Calculated properties

| Crystal | System | Functional | Remark | Nuclear quadrupole coupling constant C_Q of ²H [MHz] | η_Q |
|---|---|---|---|---|---|
| amorphous In-Ga-Zn oxide (In:Ga:Zn = 5:1:3) | H atom (neighbours In at 1.84 Å (which has 4 O), In at 1.98 Å (5 O); nearest O at 2.58 and 2.65 Å) at an O vacancy holding one H (charge +1; as H on metal; the missing O was bonded to 2 In, 1 Ga and 1 Zn; nearest metals In at 2.0 Å, In at 2.2 Å, Zn at 2.5 Å, Ga at 2.8 Å and Zn at 3.6 Å) | LAK on r2SCAN geometries | such values missed their lab check, which had only other elements; a learned potential made the glass; the structure isn't a minimum in HSE06 | 0.068 | 0.07 |